Calculated properties

When an S atom (bonded to H and C, and to 2 Co of the surface) of intact adsorbed PhSH on bare Co(0001) surface (surface concentration Γ = 1.19 nm⁻²) is calculated with r²SCAN ΔSCF on r²SCAN+rVV10 geometries (remark: its lab check passed, but had no case like this; at best metastable, as a reacted form is lower), the core-level S 2p3/2 binding energy (from the Fermi level, calibrated to one measured line) is 164.00 eV.
When an S atom (in SH; bonded to H, and to 2 In of the surface) of reacted H2S (split into SH (on In) and H (on O)) on bare (111) surface of cubic bixbyite In$_2$O$_3$ (surface concentration Γ = 0.56 nm⁻²) is calculated with HSE06 ΔSCF on r²SCAN+rVV10 geometries (remark: its lab check passed, but had no case like this; other products may be lower), the core-level S 2p3/2 binding energy (from the vacuum level of the adsorbate-free surface, calibrated to one measured line) is 167.35 eV.
We ran RPBE ΔSCF on r²SCAN+rVV10 geometries on an S atom (bonded to 3 Ru of the surface) of adsorbed atomic S on Ru(0001) with one hcp-bound O atom per four top-layer Ru atoms (2×2 periodicity) (surface concentration Γ = 0.99 nm⁻²) and found that its core-level S 2p3/2 binding energy (from the Fermi level, calibrated to one measured line) is 161.53 eV.
We ran PBEsol ΔSCF on r²SCAN+rVV10 geometries on a surface S atom (bonded to 3 Zn, and to Mo of the adsorbate; 0.2 Å below the adsorbate-free surface's top heavy atom) beside intact adsorbed MoO2Cl2 on bare zinc-blende ZnS(110) (surface concentration Γ = 0.82 nm⁻²) (remark: its lab check passed, but had no case like this) and found that its core-level S 2p3/2 binding energy (from the vacuum level of the adsorbate-free surface, calibrated to one measured line) is 167.61 eV and its core-level S 2p3/2 binding-energy shift (relative to the substrate's own line) is 0.44 eV.
When an S atom (bonded to 2 H, and to Hf of the surface) of intact adsorbed H2S on amorphous HfO$_2$ surface with F at an areal density of 6.7 atoms/nm² (surface concentration Γ = 0.84 nm⁻²) is calculated with r²SCAN ΔSCF on r²SCAN+rVV10 geometries (remark: its lab check passed, but had no case like this; one small patch, and a learned potential made the glass; the surface is metastable, as it has a lower form), the core-level S 2p3/2 binding energy (from the vacuum level of the adsorbate-free surface, calibrated to one measured line) is 170.44 eV.